When a vacuum-separated ZrO2 (001) slab containing 6 cation planes and constructed from the antipolar orthorhombic structure (space group Pbca) (indexed on a 10.1 × 5.3 × 5.1 Å cell, bare, doped with 1 Al for Zr and 1 interstitial H per 53 Å² cell, dopants in the middle layers) is calculated with one-shot HSE06 on r2SCAN+rVV10 orbitals and geometries (remark: not checked against measurements; includes a lasting rearrangement of the host; includes a rearrangement of a face), the solution energy (taking up corundum and H2O and giving off monoclinic ZrO2) is 0.860 eV per Al.